DFT results

When an H atom (neighbours Ga at 1.63 Å (which has 4 O), Zn at 1.66 Å (3 O); nearest O at 2.55 and 2.62 Å) at an O vacancy holding one H (charge 0; as H on metal; the missing O was bonded to 2 Ga and 1 Zn; nearest metals Zn at 1.8 Å, Ga at 1.8 Å, Ga at 2.4 Å, Ga at 3.0 Å and Ga at 3.3 Å) in amorphous gallium zinc oxide with an atomic Ga:Zn ratio of 2:1 is calculated with LAK on r2SCAN geometries (remark: not checked against measurements; a learned potential made the glass; this form is never the stable one in HSE06), the isotropic ¹H HFCC is 4.4 MHz, the ¹H HFCC (smallest-magnitude principal component) is 3.1 MHz, the ¹H A-tensor principal value (middle by absolute value) is 3.8 MHz and the principal ¹H hyperfine coupling constant of greatest magnitude is 6.5 MHz.